First-principles data

Q: What does r2SCAN+rVV10//rev-vdW-DF2 give for the elementary step PF₂* + * → PF* + F* on Co(0001) (remark: not checked against measurements)?
A: The reaction energy for separately adsorbed reactants and products is -0.16 eV.

Q: What does optB88-vdW//rev-vdW-DF2 give for the reaction Ru(chd)(CO)2* → Ru(CO)2* + chd* on Ru(10-11) (chd: 1,3-cyclohexadiene) (remark: this method puts whole depositions too far uphill)?
A: The reaction energy for separately adsorbed reactants and products is -0.34 eV.

Task: estimate the RPBE//rev-vdW-DF2 result for the elementary step C₂H₅* + * → CH₃CH* + H* on θ-CuAl₂(001) with Al termination (remark: not checked against measurements).
Answer: reaction energy for separately adsorbed reactants and products 0.20 eV

Q: What does optB88-vdW//rev-vdW-DF2 give for the elementary step CH₃CNHCH* + * → CH₃CNHC* + H* on Rh(111) (remark: not checked against measurements)?
A: The reaction energy for separately adsorbed reactants and products is 0.25 eV.

Task: estimate the rev-vdW-DF2//r2SCAN+rVV10 result for the reaction MoO2Cl2 → MoO2Cl* + Cl* at a full inhibitor layer of HCOOH (bound by HCOOH → CHO2* + ½ H2; 7.2 per nm²) on clean (110) surface of molybdenum (1.54 nm² cell) (remark: not checked against measurements).
Answer: ΔE, separated reactants → adsorbed products 0.60 eV

Task: estimate the r2SCAN+rVV10//rev-vdW-DF2 result for the CH₃NHC* → CH₃NC* + H* step on the Ni-terminated δ-Ni₂Si(100) slab (axes b < a < c) (remark: not checked against measurements).
Answer: reaction energy for separately adsorbed reactants and products -0.22 eV

Task: estimate the rev-vdW-DF2//r2SCAN+rVV10 result for the reaction CF3C2H4SH → C3H4F3S* + H* (by S-H scission, on the surface's metal atoms) on clean TiN(100) (1.16 nm² cell) (remark: not checked against measurements).
Answer: ΔE, separated reactants → adsorbed products -1.00 eV

Q: What does r2SCAN on r2SCAN+rVV10 geometries give for the reaction Si-O + H2S → Si-SH + H-O of one molecule with one Si-O bond in organosilica glass (SiCOH) with Si:CH3 = 3:2 (model composition Si₂₇C₁₈O₄₅H₅₄) (at one 1.64 Å bond picked for a low product, with the attacked Si bonded to 3 O and 1 C, and the leaving O to 2 Si at an angle of 134° to the bond) (remark: the same calculation in r2SCAN+rVV10 missed its lab check on reaction energies; the glass is a bond-switching model; includes a lasting rearrangement of the glass)?
A: The product-state energy with the free molecule plus empty glass as the zero of energy (negative = more stable) is 0.48 eV.